Computed values

crystal; symmetry; theory; frequency of ²⁰⁹Bi's highest NQR line [MHz]
tetragonal bismuth oxychloride; -; r2SCAN+D4; 24.3
KLi4Bi2I; P4/mmm, tetragonal; r2SCAN+rVV10; 193.43